clean β-Ga2O3(010) slab, Ga atom (in C2H6Ga; bonded to 2 C, and to 2 O of the surface) of reacted GaMe3 (split into C2H6Ga (on O) and CH3 (on Ga)), coverage 0.73 per nm² by r²SCAN ΔSCF on r²SCAN+rVV10 geometries (remark: not checked against measurements; the surface is metastable, as it has a lower form; other products may be lower) → ΔBE(Ga 2p3/2) relative to Ga bonded to 3 C in GaMe3(g) -0.25 eV, initial-state Ga 2p3/2 binding energy shift vs. Ga bonded to 3 C in gas-phase GaMe3 0.81 eV, gallium 2p3/2 core-level shift, final-state component, relative to Ga bonded to 3 C in gaseous trimethylgallium (TMGa) -1.06 eV